Compound & Symmetry & Method & Remark & Result \\
\hline
CuCaSrO$_{3}$ & No. 44 & r2SCAN+U & - & E_above_hull 21 meV per atom; mass density 4.91 g/cm^3 \\
Al$_{2}$CuO$_{4}$ & No. 141 & HSE06 hybrid DFT & - & calculated energy band gap 3.05 eV \\
Mg2HfO4 & Fd-3m & r2SCAN meta-GGA & - & mean Bader basin volume V$_{Bader}$ of Mg 4.6 Å3; mean Bader basin volume V$_{Bader}$ of Hf 12.1 Å3; mean Bader basin volume V$_{Bader}$ of O 14.6 Å3 \\
HoRbSe$_4$Si & P2$_1$/m, monoclinic & r2SCAN+rVV10 shifted to the HSE06 gap & - & long-wavelength refractive index 2.31; electronic dielectric constant 5.34; 589 nm refractive index 2.43; Δn(λ → ∞) 0.105; birefringence at a wavelength of 589 nm 0.135; V$_{d}$ 14 \\
M'-fergusonite TaErO$_{4}$ & - & r2SCAN meta-GGA & - & m$_{e}$* (DOS) 3.3 mₑ; N$_{c}$ at room temperature 1.5e+20 per cm³; energy separation between the two lowest conduction bands 0.12 eV; hole effective mass m$_{h}$* 2.3 mₑ; effective hole mass for density of states calculations 2.4 mₑ; 300 K effective density of valence-band states N$_{V}$ 9.1e+19 per cm³ \\
K$_{2}$Zn(SO$_{4}$)$_{2}$·6H$_{2}$O & No. 14 & r2SCAN meta-GGA & - & m$_{e}$* (DOS) 0.53 mₑ; N$_{c}$ at room temperature 9.7e+18 per cm³; energy separation between the two lowest conduction bands 0.91 eV; hole effective mass m$_{h}$* 18 mₑ; effective hole mass for density of states calculations 15 mₑ; 300 K effective density of valence-band states N$_{V}$ 1.5e+21 per cm³ \\
BaNpO3 & Pm-3m & HSE06 hybrid DFT & - & calculated energy band gap 2.93 eV \\
Ba6As2ON & P21/c & r2SCAN+rVV10 & - & Ba 5d projected DOS at the Fermi level (states/eV per Ba atom) 0.63; As 4s projected DOS at the Fermi level (states/eV per As atom) 0.016; As 4p projected DOS at the Fermi level (states/eV per As atom) 0.047; O 2p projected DOS at the Fermi level (states/eV per O atom) 0.010; N 2p projected DOS at the Fermi level (states/eV per N atom) 0.020 \\
Pb(SCN)2 & C2/c & r2SCAN+rVV10 & - & principal EFG component V$_{zz}$ at the Pb site 7.27 ×10²¹ V/m²; lead electric field gradient (EFG) asymmetry parameter 0.38; principal EFG component V$_{zz}$ at the C site -3.39 ×10²¹ V/m²; carbon electric field gradient (EFG) asymmetry parameter 0.16; principal EFG component V$_{zz}$ at the N site -3.84 ×10²¹ V/m²; nitrogen electric field gradient (EFG) asymmetry parameter 0.26 \\
BeZn$_{3}$Se$_{4}$ & No. 215 & r2SCAN meta-GGA & - & m$_{e}$* (DOS) 0.16 mₑ; N$_{c}$ at room temperature 1.7e+18 per cm³; energy separation between the two lowest conduction bands 0.78 eV; hole effective mass m$_{h}$* 0.73 mₑ; effective hole mass for density of states calculations 2.4 mₑ; 300 K effective density of valence-band states N$_{V}$ 9.5e+19 per cm³ \\
AlK$_{3}$Te$_{3}$ & No. 14 & r2SCAN+rVV10 shifted to the HSE06 gap & - & long-wavelength refractive index 2.14; electronic dielectric constant 4.57; 589 nm refractive index 2.27; Δn(λ → ∞) 0.042; birefringence at a wavelength of 589 nm 0.055; V$_{d}$ 12 \\
GaV$_{5}$Si$_{2}$ & No. 140 & r2SCAN meta-GGA & - & mean atomic volume 13.3 Å^3/atom \\
CuCoP$_{2}$O$_{8}$ & No. 11 & r2SCAN+U & - & calculated direct gap E$_{g}$^dir 0.36 eV \\
Pu$_{2}$UCs$_{3}$Se$_{6}$ & No. 12 & r2SCAN+rVV10 & - & shortest U–Se bond length 2.94 Å; shortest Pu–Se bond length 2.95 Å; shortest Cs–Se bond length 3.59 Å \\
Fe$_{4}$Ac$_{3}$SrO$_{12}$ & No. 38 & r2SCAN+U & - & mean Bader charge on strontium atoms 1.63 e; mean Bader charge on iron atoms 1.91 e; mean Bader charge on actinium atoms 2.29 e; mean Bader charge on oxygen atoms -1.34 e \\
Sc$_{6}$AsP$_{2}$Se$_{3}$ & No. 12 & r2SCAN meta-GGA & - & stiffness coefficient c$_{11}$ 195 GPa; stiffness coefficient c$_{12}$ 36.2 GPa; stiffness coefficient c$_{13}$ 40.7 GPa; stiffness coefficient c$_{22}$ 173 GPa; stiffness coefficient c$_{23}$ 68.4 GPa; stiffness coefficient c$_{33}$ 166 GPa \\
Al$_{4}$PtSc$_{5}$ & No. 123 & r2SCAN meta-GGA & - & shortest Sc–Pt bond length 2.84 Å; shortest Sc–Al bond length 2.92 Å \\
RbPbPrBr6 & P-31c & r2SCAN+rVV10 & 4f levels left out & calculated direct gap E$_{g}$^dir 4.37 eV \\
MnGdGe & No. 62 & r2SCAN meta-GGA & - & Gd 5d orbital occupancy per atom 2.3; Gd 5d-band center vs. E$_{F}$ (occupied states) -2.29 eV; Gd 4f orbital occupancy per atom 7.0; Gd 4f-band center vs. E$_{F}$ (occupied states) -5.34 eV; Mn 3d orbital occupancy per atom 5.5; Mn 3d-band center vs. E$_{F}$ (occupied states) -3.40 eV \\
IrY$_{6}$O$_{12}$ & No. 148 & r2SCAN meta-GGA & - & mean Bader basin volume V$_{Bader}$ of Y 12.4 Å3; mean Bader basin volume V$_{Bader}$ of Ir 10.9 Å3; mean Bader basin volume V$_{Bader}$ of O 14.2 Å3 \\
SnY$_{2}$Rb$_{2}$O$_{6}$ & No. 12 & r2SCAN meta-GGA & - & shortest Sn–O bond length 2.09 Å; shortest Y–O bond length 2.27 Å; shortest Rb–O bond length 2.89 Å \\
Ga$_{2}$AgCa & No. 62 & r2SCAN meta-GGA & - & mean Bader basin volume V$_{Bader}$ of Ca 13.8 Å3; mean Bader basin volume V$_{Bader}$ of Ag 23.3 Å3; mean Bader basin volume V$_{Bader}$ of Ga 21.0 Å3 \\
CuPd$_{2}$Ni & No. 166 & r2SCAN meta-GGA & - & magnetization 0.29 T; spin polarization ratio at the Fermi level -61 % \\
CoC8O4F4·4H2O & P-1 & r2SCAN+U+rVV10 & - & 300 K effective density of valence-band states N$_{V}$ 9.1e+20 per cm³; energy separation to the next valence band of the same spin 0.05 eV; absolute VBM↑–VBM↓ separation 0.14 eV \\
C$_{8}$H$_{6}$F$_{3}$NO & No. 2 & r2SCAN+rVV10 & - & E_above_hull 241 meV per atom; cohesive energy per atom 5.07 eV/atom; mass density 1.75 g/cm^3 \\
NiZr$_{2}$ & No. 12 & r2SCAN meta-GGA & - & Zr 4d projected DOS at the Fermi level (states/eV per Zr atom) 0.96; Ni 3d projected DOS at the Fermi level (states/eV per Ni atom) 0.39 \\
ZnSiAsP & No. 24 & r2SCAN meta-GGA & - & arsenic 4p band centre (filled states only, valence band top at zero) -2.96 eV; P 3p orbital occupancy per atom 4.1; phosphorus 3p band centre (filled states only, valence band top at zero) -3.33 eV \\
NiFe$_{3}$Ti$_{4}$ & No. 47 & r2SCAN meta-GGA & - & imaginary part of the interband dielectric function at 0.5 eV 33; imaginary part of the interband dielectric function at 0.75 eV 31; imaginary part of the interband dielectric function at 1 eV 29; imaginary part of the interband dielectric function at 1.25 eV 26; imaginary part of the interband dielectric function at 1.5 eV 25; imaginary part of the interband dielectric function at 2 eV 22 \\
Zn$_{4}$La$_{5}$Ge & No. 123 & r2SCAN meta-GGA & - & reflectivity for light of wavelength 450 nm 56 %; reflectivity for light of wavelength 550 nm 61 %; reflectivity for light of wavelength 633 nm 58 %; reflectivity for light of wavelength 650 nm 58 % \\
hexagonal close-packed Pd & - & r2SCAN meta-GGA & - & Pd 4d projected DOS at the Fermi level (states/eV per Pd atom) 1.29 \\
V$_{4}$CrFe$_{3}$O$_{16}$ & No. 5 & r2SCAN+U shifted to the HSE06 gap & - & refractive index at 31° from [001] at a wavelength of 589 nm 2.29; refractive index n$_{b}$ at 589 nm 2.35; n (λ = 589 nm, E at 48° to a) 2.38 \\
CaYSi2 & Cmcm & r2SCAN meta-GGA & - & Ca 3d projected DOS at the Fermi level (states/eV per Ca atom) 0.22; Y 4d projected DOS at the Fermi level (states/eV per Y atom) 0.33; Si 3p projected DOS at the Fermi level (states/eV per Si atom) 0.086 \\